Calculated properties

TiNb2Mo4 (Cm), Hf substituting for Nb (14-fold site), 1 in 8 | DFT-LDA | density of states N(E) averaged over approximately E_F ± 0.4 eV: 0.848 states/eV per atom